First-principles data

Ge1 Sb1 Se1 (C2/m, no. 12), 2D sheet, 1 monolayer
functional: HSE06+D3
ionization potential: 5.0 eV

Ga7 P6 Sb1 (R3m, no. 160), neutral gallium vacancy (V$_{Ga}$) (site 6 of 7), 42-atom host supercell
functional: HSE
remark: doubtful
net spin moment of the cell: 1 μB
largest spin moment on one atom: 0.133 μB

ordered Mg$_{0.25}$Zn$_{0.75}$Se$_{0.75}$Te$_{0.25}$ (P3m1, no. 156), (11$\bar{2}$0) facet, 6.2-Å-thick slab
functional: HSE
calculated smallest direct gap: 3.023 eV

Ga1 Li1 S2 (I$\bar{4}$2d, no. 122)
functional: GGA-PBEsol
hole mass (harmonic mean over directions): 0.583 m_e
shear modulus (Hill average): 20.47 GPa
Young's modulus (Hill average): 53.72 GPa
elastic constant C11: 66.15 GPa
elastic constant C12: 32.29 GPa
elastic constant C13: 42.51 GPa

CrB-type ScSi, ruthenium-for-silicon substitution (Ru$_{Si}$), 1/14 substitution
functional: HSE
remark: doubtful: it includes the strain energy of another functional's geometry
substitution energy: 1.1 eV

Ni2ZrGe2 (P4/nmm), (100) surface, 5.7 Å film
functional: TM
density of states within about 0.2 eV of the Fermi level: 0.750 states/eV per atom

ordered Zr$_{0.6}$Ti$_{0.4}$N (Immm, no. 71)
functional: GGA-PBEsol
volume: 11 Å³ per atom

ordered In$_{0.4}$Al$_{0.2}$Ga$_{0.4}$P$_{0.8}$As$_{0.2}$ (Cm, no. 8)
functional: r²SCAN
hole mass (harmonic mean over directions): 0.345 m_e
energy of mixing from In2Al3P4As and In2Ga3P4As in the Imm2 structure: -0.940 meV/atom

Bi2 P1 Y3 (P$\bar{3}$m1, no. 164), (10$\bar{1}$0) facet, 3.6-Å-thick slab
functional: r²SCAN
remark: doubtful: it includes the strain energy of another functional's geometry
surface energy: 1.2 J/m²

Ca1 O8 Ti2 W1 (C2/m, no. 12), (100) facet, 10.5-Å-thick slab
functional: r²SCAN
electron affinity: 4.9 eV

Ag1 Au1 H6 Rb2 (I4/mmm, no. 139)
functional: HISS
calculated band gap: 3.5 eV

InGaF6 (R-3), (11-20) surface, 7.8 Å film
functional: GAM
ionization potential: 9.6 eV

Heusler ScPd$_{2}$Sn (Fm$\bar{3}$m, no. 225), tantalum-for-scandium substitution (Ta$_{Sc}$), 1/8 substitution
functional: GGA-PBEsol
density of states within about 0.4 eV of the Fermi level: 0.461 states/eV per atom

rock-salt SnSe (Fm$\bar{3}$m, no. 225), (110) facet, 8.4-Å-thick slab
functional: GGA-PBEsol
surface energy: 0.3 J/m²

Eu2RuH6 (Fm-3m), (110) surface, 7.8 Å film
functional: HSE
calculated band gap: 1.2 eV

Pb1 S2 Se1 Sn2 (Cmc2$_{1}$, no. 36)
functional: GGA-PBEsol
lowest optical phonon at the zone centre (negative if imaginary): 39.65 cm⁻¹

Mn3Ga2Al (Cmmm)
functional: HISS
density of states within about 0.2 eV of the Fermi level: 0.242 states/eV per atom
spin polarisation near the Fermi level: -17.71 %
largest spin moment on one atom: 4.017 μB

Co1 Ni2 Pt2 (R3m, no. 160), neutral oxygen interstitial (O$_{i}$), 35-atom host supercell
functional: GGA-PBEsol
density of states within about 0.4 eV of the Fermi level: 1.347 states/eV per atom
spin polarisation near the Fermi level: -48.05 %
net spin moment of the cell: 24.59 μB
largest spin moment on one atom: 1.878 μB

Ga6 La1 Ni1 Pt3 (P$\bar{6}$m2, no. 187)
functional: DFT-LDA
remark: doubtful: it includes the strain energy of another functional's geometry
energy of mixing from LaPt4Ga6 and LaNi4Ga6 in the P-6m2 structure: -3.652 meV/atom

La2CoMnO6 (P21/c)
functional: PBEsol+DMFT
largest lasting moment of a d shell in the paramagnet: 2.960 μB
largest instantaneous moment of a d shell: 3.148 μB

ordered PbSe$_{0.4}$Te$_{0.6}$ (I4/mmm, no. 139), (100) facet, 4.5-Å-thick slab
functional: mBEEF
electron affinity: 3.6 eV

As2 Ca1 Pd1 (Cmcm, no. 63), (001) facet, 9.3-Å-thick slab
functional: HSE03
work function: 4.1 eV

Ca3 Cu2 Ga9 (Immm, no. 71), silicon-for-gallium substitution (Si$_{Ga}$) (6-fold site), dopant: Si, 5.56%
functional: GGA-PBEsol
density of states within about 0.4 eV of the Fermi level: 0.304 states/eV per atom

ordered Cs$_{0.5}$Rb$_{0.5}$CdP (P$\bar{3}$m1, no. 164), (11$\bar{2}$0) facet, 6.6-Å-thick slab
functional: HISS
electron affinity: 2.6 eV